{"formula": "sample 10 of the Si/amorphous Ti₀.₅₀Si₀.₅₀ junction with Si replaced by Se at site 6 of the film (neighbour shell of 5 Ti and 1 Si)", "xc": "PET-MAD (a learned potential, unrelaxed)", "segregation energy E_seg from the bulk [eV]": -1.61}
{"formula": "a-Ti₀.₅₀Si₀.₅₀/Si (wide contact sample 8, dopant: S_Si, plane 4, site 6, NN: 4 Si)", "xc": "r2SCAN (VASP, relaxed)", "segregation energy E_seg from the bulk [eV]": -1.38, "change in electron barrier height (ΔΦB,n) [eV]": -0.430, "added volume ΔV from the dopant [Å^3]": 3.77}